Calculated properties

| Compound | Space group | System | Functional | Remark | Result |
|---|---|---|---|---|---|
| Ga2PtLa (100) surface | Cmcm, no. 63 | 8.7 Å thick film | r2SCAN+SOC | - | DOS within ~0.2 eV of E_F 0.613 states/eV per atom |
| Bi5SbSe3Te6 | Cm, no. 8 | isolated sheet, 2-layer slab | rVV10 | doubtful | ionization potential 5.43 eV |